Calculated properties

- alpha-Al2O3 in R-3c, Sc on Al's site, charge -1, 1 unpaired electron: GGA-PBEsol distance from Sc to O (the 3 nearest O) 2.02 Å, distance from Sc to O (the 4th to 6th nearest O) 2.19 Å